Formula  Space group  Functional  Remark  Result
Ta3ZrW2C3  P3m1, trigonal  PET-OMat-S (machine-learned potential)  doubtful: the cell is unstable against strain in DFT  elastic modulus C44 83.72 GPa; Poisson's ratio (Voigt–Reuss–Hill average) 0.295; polycrystalline longitudinal sound velocity 5.261 km/s; aggregate shear-wave velocity V_S 2.839 km/s; Debye temperature (elastic) 392.0 K
Ba3Al3Ge2SbO14  P321  SevenNet-l3i5+D3(BJ) (machine-learned potential)  -  elastic modulus C44 57.83 GPa; Poisson's ratio (Voigt–Reuss–Hill average) 0.297; polycrystalline longitudinal sound velocity 5.688 km/s; aggregate shear-wave velocity V_S 3.059 km/s; Debye temperature (elastic) 418.0 K
HfTiMnPt  P4mm, tetragonal  PET-OMat-S (machine-learned potential)  -  elastic modulus C44 51.22 GPa; Poisson's ratio (Voigt–Reuss–Hill average) 0.350; polycrystalline longitudinal sound velocity 4.434 km/s; aggregate shear-wave velocity V_S 2.131 km/s; Debye temperature (elastic) 284.4 K
PbSiS4  I-4, tetragonal  PET-OMAD-S (machine-learned potential)  -  elastic modulus C44 14.26 GPa; Poisson's ratio (Voigt–Reuss–Hill average) 0.222; polycrystalline longitudinal sound velocity 2.722 km/s; aggregate shear-wave velocity V_S 1.627 km/s; Debye temperature (elastic) 180.4 K
BeZn3STe3  R3m, rhombohedral  PET-MAD-S 1.6 (machine-learned potential)  -  elastic modulus C44 26.80 GPa; Poisson's ratio (Voigt–Reuss–Hill average) 0.267; polycrystalline longitudinal sound velocity 4.289 km/s; aggregate shear-wave velocity V_S 2.417 km/s; Debye temperature (elastic) 275.2 K
WTiAl10  P312  PET-OMat-S (machine-learned potential)  -  elastic modulus C44 92.37 GPa; Poisson's ratio (Voigt–Reuss–Hill average) 0.210; polycrystalline longitudinal sound velocity 6.875 km/s; aggregate shear-wave velocity V_S 4.167 km/s; Debye temperature (elastic) 546.6 K
Ta2WMo  P4mm  PET-MAD-S 1.6 (machine-learned potential)  -  elastic modulus C44 84.67 GPa; Poisson's ratio (Voigt–Reuss–Hill average) 0.305; polycrystalline longitudinal sound velocity 4.236 km/s; aggregate shear-wave velocity V_S 2.243 km/s; Debye temperature (elastic) 290.9 K
Li2PtSb  F-43m  PBEsol  -  elastic modulus C44 64.05 GPa; Poisson's ratio (Voigt–Reuss–Hill average) 0.336
Li2MgZnBi2  P-4m2  PET-OMat-S (machine-learned potential)  -  elastic modulus C44 22.84 GPa; Poisson's ratio (Voigt–Reuss–Hill average) 0.236; polycrystalline longitudinal sound velocity 3.208 km/s; aggregate shear-wave velocity V_S 1.886 km/s; Debye temperature (elastic) 211.6 K
NbCo2Cu  Fm-3m, cubic  PBEsol  -  elastic modulus C44 133.5 GPa; Poisson's ratio (Voigt–Reuss–Hill average) 0.386
NaBe4As3  R-3m, rhombohedral  PET-MAD-S 1.6 (machine-learned potential)  -  elastic modulus C44 36.33 GPa; Poisson's ratio (Voigt–Reuss–Hill average) 0.186; polycrystalline longitudinal sound velocity 5.879 km/s; aggregate shear-wave velocity V_S 3.652 km/s; Debye temperature (elastic) 478.1 K
Pt2Al  Fm-3m, cubic  PBEsol  -  elastic modulus C44 49.54 GPa; Poisson's ratio (Voigt–Reuss–Hill average) 0.360; polycrystalline longitudinal sound velocity 4.311 km/s; aggregate shear-wave velocity V_S 2.014 km/s; Debye temperature (elastic) 268.4 K
BaPt3Ge2  P6/mmm, hexagonal  PET-OMat-S (machine-learned potential)  doubtful: it relaxed to a cell whose proportions differ from the given one's by over 8%  elastic modulus C44 23.56 GPa; Poisson's ratio (Voigt–Reuss–Hill average) 0.369; polycrystalline longitudinal sound velocity 3.519 km/s; aggregate shear-wave velocity V_S 1.602 km/s; Debye temperature (elastic) 197.9 K
MgYNO  P4/mmm, tetragonal  PET-OMAD-S (machine-learned potential)  -  elastic modulus C44 112.5 GPa; Poisson's ratio (Voigt–Reuss–Hill average) 0.210; polycrystalline longitudinal sound velocity 7.958 km/s; aggregate shear-wave velocity V_S 4.823 km/s; Debye temperature (elastic) 683.8 K
Mg3ZnSi2O8  R-3m, rhombohedral  SevenNet-l3i5 (machine-learned potential)  -  elastic modulus C44 94.04 GPa; Poisson's ratio (Voigt–Reuss–Hill average) 0.255; polycrystalline longitudinal sound velocity 8.669 km/s; aggregate shear-wave velocity V_S 4.975 km/s; Debye temperature (elastic) 769.3 K
ZrMoN  P31m, trigonal  PET-OMat-S (machine-learned potential)  -  elastic modulus C44 102.4 GPa; Poisson's ratio (Voigt–Reuss–Hill average) 0.294; polycrystalline longitudinal sound velocity 6.666 km/s; aggregate shear-wave velocity V_S 3.599 km/s; Debye temperature (elastic) 497.0 K
BaAgSi  P6_3/mmc, hexagonal  PET-OMat-S (machine-learned potential)  -  elastic modulus C44 18.38 GPa; Poisson's ratio (Voigt–Reuss–Hill average) 0.323; polycrystalline longitudinal sound velocity 3.503 km/s; aggregate shear-wave velocity V_S 1.792 km/s; Debye temperature (elastic) 195.6 K
RuCuGaAl  F-43m  HSE06  -  elastic modulus C44 99.93 GPa; Poisson's ratio (Voigt–Reuss–Hill average) 0.396
Ag2PbCdCl6  R3, rhombohedral  PBEsol  -  elastic modulus C44 8.26 GPa; Γ-point frequency of the computational cell's topmost phonon branch 243.2 cm⁻¹; Poisson's ratio (Voigt–Reuss–Hill average) 0.421; polycrystalline longitudinal sound velocity 3.266 km/s; aggregate shear-wave velocity V_S 1.207 km/s; Debye temperature (elastic) 139.6 K
SrHfIr2Al  I-4m2  PET-MAD-S 1.6 (machine-learned potential)  -  elastic modulus C44 44.08 GPa; Poisson's ratio (Voigt–Reuss–Hill average) 0.322; polycrystalline longitudinal sound velocity 4.004 km/s; aggregate shear-wave velocity V_S 2.052 km/s; Debye temperature (elastic) 248.3 K
Ca2AuO2I  R-3m, rhombohedral  PET-MAD-S 1.6 (machine-learned potential)  -  elastic modulus C44 16.01 GPa; Poisson's ratio (Voigt–Reuss–Hill average) 0.318; polycrystalline longitudinal sound velocity 3.986 km/s; aggregate shear-wave velocity V_S 2.059 km/s; Debye temperature (elastic) 246.7 K
Ga2Al2BSb5  R3m, rhombohedral  PET-OMat-S (machine-learned potential)  -  elastic modulus C44 27.82 GPa; Poisson's ratio (Voigt–Reuss–Hill average) 0.259; calculated Vickers hardness (empirical relation) 4.505 GPa; polycrystalline longitudinal sound velocity 4.346 km/s; aggregate shear-wave velocity V_S 2.478 km/s; Debye temperature (elastic) 270.7 K
Mg2Al2Se3Te2  P-3m1, trigonal  PET-OMAD-S+D3(BJ) (machine-learned potential)  -  elastic modulus C44 15.86 GPa; Poisson's ratio (Voigt–Reuss–Hill average) 0.277
AuPbSb  F-43m, cubic  LDA  -  elastic modulus C44 8.15 GPa; Poisson's ratio (Voigt–Reuss–Hill average) 0.413; polycrystalline longitudinal sound velocity 2.918 km/s; aggregate shear-wave velocity V_S 1.124 km/s; Debye temperature (elastic) 127.2 K
BaSrAg2P2  P-3m1, trigonal  PBEsol  -  elastic modulus C44 34.81 GPa; Poisson's ratio (Voigt–Reuss–Hill average) 0.244; polycrystalline longitudinal sound velocity 4.383 km/s; aggregate shear-wave velocity V_S 2.550 km/s; Debye temperature (elastic) 292.5 K
TiHfGe  P4/nmm, tetragonal  PBEsol  -  elastic modulus C44 51.45 GPa; ħω_p (directional average) 3.733 eV; ħω_p,ab 4.197 eV; free-carrier plasma energy in the c direction 2.564 eV; bulk resistivity × MFP, directional mean 14.49 10⁻¹⁶ Ω m²; bulk resistivity × MFP, basal plane 11.76 10⁻¹⁶ Ω m²
PdAuIn2  P-3m1, trigonal  PET-OMat-S (machine-learned potential)  -  elastic modulus C44 25.22 GPa; Poisson's ratio (Voigt–Reuss–Hill average) 0.415
Li2BaCaP2  P-3m1, trigonal  MACE-MPA-0 (machine-learned potential)  -  elastic modulus C44 33.34 GPa; Poisson's ratio (Voigt–Reuss–Hill average) 0.243; polycrystalline longitudinal sound velocity 5.249 km/s; aggregate shear-wave velocity V_S 3.056 km/s; Debye temperature (elastic) 359.7 K
Cs2HgPbSe4  I-4  PET-OMAD-S (machine-learned potential)  -  elastic modulus C44 3.27 GPa; Poisson's ratio (Voigt–Reuss–Hill average) 0.395; polycrystalline longitudinal sound velocity 1.969 km/s; aggregate shear-wave velocity V_S 0.820 km/s; Debye temperature (elastic) 83.49 K
LiTaOsSi  F-43m, cubic  PBEsol  -  elastic modulus C44 144.3 GPa; Poisson's ratio (Voigt–Reuss–Hill average) 0.295; polycrystalline longitudinal sound velocity 5.333 km/s; aggregate shear-wave velocity V_S 2.876 km/s; Debye temperature (elastic) 400.2 K
Cd3Zn2S4Te  R3m, rhombohedral  Stillinger-Weber (force field)  -  elastic modulus C44 31.99 GPa; Poisson's ratio (Voigt–Reuss–Hill average) 0.286; polycrystalline longitudinal sound velocity 5.078 km/s; aggregate shear-wave velocity V_S 2.780 km/s; Debye temperature (elastic) 318.0 K
AlB4N3P2  R3m, rhombohedral  PBEsol  -  elastic modulus C44 143.3 GPa; Poisson's ratio (Voigt–Reuss–Hill average) 0.227; calculated Vickers hardness (empirical relation) 21.94 GPa; polycrystalline longitudinal sound velocity 11.36 km/s; aggregate shear-wave velocity V_S 6.756 km/s; Debye temperature (elastic) 1067 K